Calculated properties

| Crystal | Case | Method | Remark | Result |
|---|---|---|---|---|
| Gd-doped tetragonal (P42/nmc) ZrO₂ with Gd on 12.5% of cation sites and compensating vacancies on 3.12% of O sites | Zr₂₈Gd₄O₆₂ SQS supercell, one configuration, matched to the polar phase's (001) plane at -2% biaxial strain, own lowest-energy orientation | r²SCAN+rVV10 | not checked against measurements | shortest edge of the pseudocubic cell 5.008 Å; middle edge of the pseudocubic cell 5.187 Å; longest edge of the pseudocubic cell 5.198 Å |
| the reaction CCCCC* → CCCC* + C* on Al/Sc-terminated Al3Sc(111) | - | harmonic transition-state theory on optB88-vdW//rev-vdW-DF2 | the same calculation in rev-vdW-DF2 missed its lab check on barriers | log10 of the forward rate constant in s⁻¹ (200 °C) -1.2; log10 of the forward rate constant in s⁻¹ (300 °C) 1.3; log10 of the forward rate constant in s⁻¹ (400 °C) 3.1 |
| β-Si₃N₄(0001) with mixed NH₂ (6.0 per nm²) and NH (6.0 per nm²) termination | reaction N-H* + Si(OEt)4 → N-Si(OEt)3* + EtOH (first ligand exchange), 1.50 nm² supercell | HSE06-D3(BJ)//r²SCAN+rVV10 | not checked against measurements | adsorption energy before reaction (negative if bound) -0.89 eV; reaction energy (from the separated reactants to the separated products) -0.29 eV; reaction energy (from the separated reactants to the separated products, at the best site found) -0.39 eV; reaction energy (from the separated reactants to the adsorbed products, before desorption) -0.49 eV; desorption energy of the gaseous product 0.20 eV |
| surface of dried amorphous SiO₂, with exposed Si atoms under strain and 1.4 free OH per square nanometre | surface O atom (bonded to 2 Si, and to Hf of the adsorbate; 0.8 Å below the adsorbate-free surface's top heavy atom) beside intact adsorbed Hf(OMe)4, θ = 0.69 nm⁻² | PBEsol ΔSCF on r²SCAN+rVV10 geometries | its lab check passed, but had no case like this; one small patch, and a learned potential made the glass; the surface is metastable, as it has a lower form; at best metastable, as a reacted form is lower | core-level O 1s binding energy (from the vacuum level of the adsorbate-free surface, calibrated to one measured line) 537.69 eV; core-level O 1s binding-energy shift (relative to the substrate's own line) -0.49 eV |